PBEsol predicts that Sr2HgGe (P4/mmm) (P4/mmm order with 67% unlike pairs) (remark: doubtful) has a ΔE vs. Fm3̄m order of 42.61 meV/atom.